Computed values

baddeleyite (ZrO₂), Sc–La defect pair (Sc_Zr–La_Zr), charge -1, spin 1/2, about C1 symmetry, nucleus: Sc with 7 O at 2.03 to 2.66 Å, part of the defect, 2.04 Å from the atom with the most spin | PBEsol on HSE06 geometries (remark: not checked against measurements; this charge is never the stable one) | eQV_zz/h at the ⁴⁵Sc nucleus 12.6 MHz
a single Ga adatom on Ta(110) | PBEsol (remark: the same calculation in r2SCAN+rVV10 missed its lab check on barriers) | Ed (hopping, easiest direction) 0.393 eV
Si–N bond cleavage in Si(CH₃)₂(NH₂)-NHSiH₃ (a cluster model of SiCN) by H₂F₃⁻ in aqueous solution, associative pathway, 3 additional explicit waters, etchant concentration 1 mol/L | ωB97M-V/C-PCM//B3LYP-D4 (remark: this method missed its lab check) | G_rel of the 3rd intermediate (adduct, T = 25 °C, zero at isolated reactants) 2.6 kJ mol⁻¹ | Gibbs free energy of the product complex relative to the separated reactants at 25 °C -37.7 kJ mol⁻¹
gaseous SiF2(NHtBu), name: (tert-butylamido)difluorosilicon | G0W0@ωB97X-D3(BJ)//ωB97X-D3(BJ) (remark: not checked against measurements) | EB of occupied level 13 (numbered from the HOMO, degenerate levels grouped) 15.5 eV | EB of occupied level 14 (numbered from the HOMO, degenerate levels grouped) 15.8 eV | EB of occupied level 15 (numbered from the HOMO, degenerate levels grouped) 15.9 eV | EB of occupied level 16 (numbered from the HOMO, degenerate levels grouped) 16.2 eV | EB of occupied level 17 (numbered from the HOMO, degenerate levels grouped) 16.6 eV | EB of occupied level 18 (numbered from the HOMO, degenerate levels grouped) 16.6 eV
HfO₂ model cluster HfF₃-OHf(OH)₃ at the first transition state of its hafnium–oxygen bond cleavage by HCl in aqueous medium, 3 further explicit waters, etchant at 1 mol/L, its parts already together, a path on which the metal first binds the new group; at this point: Hf-Cl forms | ωB97M-V/SMD//B3LYP-D4 | Wiberg bond order (WBO) of the hafnium–oxygen bond to the leaving group 0.59 | intrinsic atomic orbital partial charge on the central hafnium atom 1.96 e | IAO-derived partial atomic charge on the O being displaced -0.80 e | WBI of the forming Hf–Cl bond 0.10
ScCp adsorbed on Al/Sc-terminated Al3Sc(111) precovered with 6.9 Sc per nm², 1.16 nm² of surface per periodic cell | optB88-vdW//rev-vdW-DF2 (remark: the same calculation in rev-vdW-DF2 missed its lab check on clean surfaces) | formation energy with Sc(s), CH₄(g) and H₂(g) as reference states 2.78 eV | change in E_ads with respect to the pristine surface (positive = less strongly bound) -0.74 eV
W (Pm-3n, #223), Clᵢ migration, at 1 bar Cl₂, assuming a dilute solution and no compound formation | PBEsol + harmonic transition-state theory on rescaled r2SCAN geometries and vibrations (remark: not checked against measurements) | common logarithm of the permeability coefficient in atoms per metre per second at 100 °C -74.4 | common logarithm of the permeability coefficient in atoms per metre per second at 400 °C -33.3 | common logarithm of the permeability coefficient in atoms per metre per second at 800 °C -14.2
amorphous oxide with a metal composition of In:Ga:Zn = 3:2:1, In atom (bonded to 5 O at 2.08 to 2.32 Å), quenched structure 4, no defects | LAK on r2SCAN geometries (remark: such values missed their lab check, which had only other elements; a learned potential made the glass) | ¹¹⁵In NMR quadrupolar coupling parameter C_Q -280 MHz
BP (F-43m, #216), B-site P in the core of the 30° B-core Shockley partial, Burgers vector 1/6⟨112⟩, line along ⟨110⟩, glide plane (111), core structure: glide set, with its core atoms paired along the line, one defect per 12.8 Å of line | r²SCAN (remark: not checked against measurements; includes the potential of a charged line, which depends on the cell) | ε(+2/+1) − E_VBM,bulk at the core 0.86 eV
surface obtained by adding 3.0 Cl atoms per nm² to the bare (110) face of GaAs, recoil ejection of As from the surface, kick along the outward normal to the As atom, which has 2 As-Ga and 1 As-As bonds to the surface and lies 0.50 Å below the highest atom, 1.35 nm² cell at 0 K | r2SCAN+rVV10 on r2SCAN geometries (remark: not checked against measurements) | energy cost of removing a neutral arsenic atom with all atomic positions fixed 5.27 eV
Cu (Fm-3m, #225), randomly distributed substitutional Sb on Cu sites, N_defects/N_sites = 12.0/100 | r2SCAN on PBEsol geometries (remark: the lattice partly rebuilt itself on relaxing; a cell changed shape, which a film might not allow) | approximate Cu share of the projected DOS at the Fermi level 89 % | approximate Sb share of the projected DOS at the Fermi level 11 %
In–As bond cleavage in InCl₂(H₂O)-AsH₂ (a cluster model of InAs) by H₃PO₄ in aqueous solution, plus 3 explicit H2O, etchant conc. 1 M, route beginning with attachment of the incoming group to the metal | LC-ωPBE-D3(BJ)/SMD//B3LYP-D4 (remark: this method missed its lab check; includes the metal's uptake of water; the metal may hold too few waters) | Gibbs free energy at 25 °C of intermediate Int1 (after the metal binds a new ligand other than water, before bond cleavage) referenced to the infinitely separated reactants -14.6 kJ mol⁻¹ | ΔG(TS2, 2 H transfers) vs. separated reactants at 25 °C 45.0 kJ mol⁻¹
ligand redistribution WOCl₄(g) + GeH₄(g) → WH(O)Cl₃(g) + GeH₃Cl(g) | r2SCAN-D4//ωB97X-D3(BJ) (remark: not checked against measurements; part of the path wasn't followed, so the barrier may be higher) | activation enthalpy at 298 K relative to the separated reactants on the singlet surface 96.7 kJ mol⁻¹
O transfer from adsorbed MoOI to the Mo/Si-terminated tetragonal MoSi₂(110) surface to give MoI* and O* | rev-vdW-DF2 (remark: this method puts whole depositions too far uphill) | ΔE of reaction with adsorbates at infinite separation 0.77 eV
non-crystalline Hf₂Si₂O₅N₂, reaction Si-O + H2 → Si-H + H-O of one molecule with one Si-O bond, at one 1.59 Å bond picked as typical, with the attacked Si bonded to 2 O and 2 N, and the leaving O to 1 Si and 1 Hf at an angle of 171° to the bond | rev-vdW-DF2 on r2SCAN+rVV10 geometries (remark: the same calculation in r2SCAN+rVV10 missed its lab check on reaction energies; a learned potential made the glass; the search is unsure in glasses with a metal; the attacked bond doesn't fully break) | energy change on reaction, starting from the free gas and the gas-free glass (negative when favoured) 1.29 eV
amorphous oxide with a metal composition of In:Ga:Zn = 1:4:1, Ga atom (bonded to 5 O; 3.64 Å from the defect) (the lower in coupling of 2 such) at interstitial H (charge +1; as a hydroxyl; nearest metals Ga at 2.4 Å, Ga at 2.4 Å, Ga at 2.8 Å, Zn at 2.9 Å and Ga at 3.0 Å) | r²SCAN (remark: such values missed their lab check; a learned potential made the glass) | gallium-71 quadrupolar coupling C_Q -18.2 MHz | electric-field-gradient (EFG) asymmetry η 0.78
aqueous conversion of [Co(CH2N5)(OH)(H2O)4]⁺ (octahedral, singlet, ligand bound by 1 ring N) to [Co(CH3N5)(OH)2(H2O)3]⁺ (octahedral, singlet, ligand bound by 1 ring N, protonated at ring N), balanced by liquid water; ligand, in any protonation state: 5-aminotetrazolate | r2SCAN-D4/SMD//B3LYP-D4 with no outer waters (remark: not checked against measurements; a structure keeps a stray imaginary mode) | ΔG° at 25 °C -0.5 kJ mol⁻¹
α-In₂Se₃-type Al₂O₃ monolayer, in a form that is polar, but stacked as AbBaC, on the polar form's lattice | PBEsol (remark: not checked against measurements) | ΔE relative to the polar phase 7.06 meV per 5-atom cell
β-Ga₂O₃ (C2/m, #12), Be substituting for Ga (Be_Ga), Ga site in a shell of 4 O, mean radius 1.84 Å, charge states 0 and -1 with net moments of 1 μB and 0 μB respectively | DD-r2SCAN (remark: the carrier changes its orbital on the way; the host also self-traps holes; such barriers missed their lab check, and real ones can be far lower) | Marcus barrier for valence-band hole capture by the -1 charge state 0.02 eV
the third transition state in the aqueous cleavage of the Si-N bond of Si(NH2)2(OH)-NHSiH3 (a cluster model of silicon nitride) by HF, 1 further explicit water, etchant at 1 mol/L, associative path; at this point: Si-N breaks | ωB97M-V/SMD//B3LYP-D4 | Wiberg bond order (WBO) of the silicon–nitrogen bond to the leaving group 0.14 | intrinsic atomic orbital partial charge on the central silicon atom 1.83 e | IAO-derived partial atomic charge on the N being displaced -0.99 e
reaction Si2H6* → 2 SiH3* on Ni/Si-terminated NiSi(111) precovered with 1.9 Me-amd per nm², 1.54 nm² cell, Me-amd: N,N'-dimethylacetamidinate | harmonic transition-state theory on optB88-vdW//rev-vdW-DF2 (remark: the same calculation in rev-vdW-DF2 missed its lab check on clean surfaces' barriers; the search may have missed a lower arrangement of the layer; the barrier may be far too high, as the top wasn't joined to the reactant; getting through the layer probably has a higher barrier; no saddle, as the path falls straight to the products) | log10 of the unblocked reaction probability per gas-surface encounter at 300 °C (no blocking by the layer) -5.7
ZnGaInO₄ (P2/m, #10), F–Li defect pair (Fᵢ–Li_Zn), Ga/Zn order: rows, net charge: +1, spin: 3/2, symmetry: ~C1 | DD-PBE0 on HSE06 geometries | sum of F atomic spin populations 0.05 electrons | sum of Ga atomic spin populations -0.05 electrons | sum of In atomic spin populations -0.01 electrons | sum of Li atomic spin populations 0.00 electrons | sum of O atomic spin populations 2.97 electrons | sum of Zn atomic spin populations 0.04 electrons
C (Fd-3m), interstitial N, charge -1, C2v symmetry | PBEsol at r2SCAN's lattice | smallest bond length r(N–C) at the defect centre 1.280 Å
clean C54-TiSi₂(001), surface Ti atom (bonded to 7 Si, and to Cl of the adsorbate; 0.1 Å above the adsorbate-free surface's top heavy atom) beside reacted AlMeCl2 (inserted into a surface bond), adsorption density 0.64 nm⁻² | RPBE ΔSCF on r2SCAN+rVV10 geometries (remark: its lab check passed, but had no case like this; the thin slab distorts; the surface is metastable, as it has a lower form; its calibration, in a metal, may not carry over; other products may be lower) | Ti 2p3/2 binding energy (referenced to the Fermi level, calibrated to one measured line) 454.01 eV
amorphous In-Ga-Zn oxide (In:Ga:Zn = 4:1:1), In atom (bonded to 5 O and 1 H; to 6 O without the defect; 2.09 Å from the defect) at an O vacancy holding one H (charge +1; as H on metal; the missing O was bonded to 2 In, 1 Ga and 1 Zn; nearest metals Ga at 1.9 Å, In at 2.3 Å, Zn at 2.5 Å, In at 2.7 Å and In at 3.9 Å) | HSE06 on r2SCAN geometries (remark: such values missed their lab check, which had only other elements; a learned potential made the glass; the sign means little, as η is near 1) | ¹¹⁵In NMR quadrupolar coupling parameter C_Q -177 MHz
clean TiN(100) after replacing N with 3 F at 1.4 nm⁻², recoil ejection of F from the surface, T = 0 K, cell area A = 0.71 nm², E_recoil = 9.946 eV, outward and ⊥ surface, F bound to 5 substrate Ti atoms, height −2.01 Å relative to the topmost atom, single trajectory | r2SCAN molecular dynamics | F kinetic energy perpendicular to the surface at 50.36 fs 2.26 eV | F kinetic energy perpendicular to the surface at 60.09 fs 1.93 eV | F kinetic energy perpendicular to the surface at 72.62 fs 1.72 eV
bare tetragonal SrTiO3(001), SrO-ended, ordered monolayer of the amine C4H11N (R-NH2 → RNH2*, R = butyl) | r2SCAN+rVV10 on rev-vdW-DF2 geometries (remark: this kind of calculation missed its lab check) | surface density that minimises the energy per molecule, of the two values 3.3 and 4.95 3.30 molecules/nm²
AlN(10-10), with one OH on each top Al and one H on each top N, Hf atom (bonded to 4 N, and to O of the surface) of intact adsorbed Hf(NMe2)4, coverage 1.08 per nm² | HSE06 ΔSCF on r2SCAN+rVV10 geometries (remark: not checked against measurements; the surface is metastable, as it has a lower form; at best metastable, as a reacted form is lower; less sure for a transition metal in a compound) | Hf 4f7/2 chemical shift ΔEB relative to Hf with 4 N nearest neighbours in Hf(NMe2)4 vapour -0.75 eV
Al(C₂H₅)₃ on Al-terminated Al₃Ti(110) with 7.1 Br atoms per nm² preadsorbed, 1.4 nm² of surface per periodic cell | rev-vdW-DF2 (remark: the surface itself rearranges; the layer has a lower arrangement that the search missed; the search may have missed a lower arrangement of the layer; may include a further rebuilding of the surface) | net atoms-in-molecules (AIM) charge of the adsorbate 0.00 e | work function change upon adsorption, ΔΦ 0.20 eV | highest harmonic vibrational frequency of the adsorbate 2982 1/cm
TaN (P-6m2, #187), (10-10) cleavage with Pt replacing Ta atoms at the fracture plane, WC-type structure, 2.95 Pt per nm² or 1 per 4 primitive surface cells, neutral cell, cleaved between planes 1.70 Å apart, N-terminated on one side and Ta-terminated on the other | r²SCAN (remark: r2SCAN probably overstates the clean faces' magnetism) | maximum atomic moment m_max at a rigid cleavage opening of 1.4 Å 0.55 μB | maximum atomic moment m_max at a rigid cleavage opening of 2.2 Å 0.66 μB | largest magnetic moment on any atom after complete rigid separation 0.66 μB
AlCl₃ on Al/Ni-terminated NiAl(110) in the presence of preadsorbed CO (8.5 × 10¹⁴ cm⁻²), 0.94 nm² of surface per periodic cell | r2SCAN+rVV10//rev-vdW-DF2 (remark: the same calculation in rev-vdW-DF2 missed its lab check on clean surfaces; it binds differently on the clean surface) | change in E_ads with respect to the pristine surface (positive = less strongly bound) 1.03 eV
Mn(C₁₀H₁₂N₂O₈)(H₂O)²⁻ (aq), pentagonal bipyramidal, sextet, ligand bound by 2 amine N and 4 carboxyl O; ligand, in any protonation state: ethylenediaminetetraacetate | B3LYP-D4/C-PCM with 12 explicit outer waters | ⟨r(Mn–O_carboxyl)⟩ 2.224 Å | average Mn–N(amine) bond length 2.436 Å | average manganese–water bond length 2.291 Å | number of hydrogen bonds donated to outer-sphere water molecules 1 | total number of HBs accepted from the outer solvating waters 12